{"formula": "H2S/Pt(111), clean surface", "case": "molecular adsorbate, areal density 0.94 nm⁻²", "xc": "RPBE", "shortest S_ads–Pt_surf bond distance [Å]": 2.33}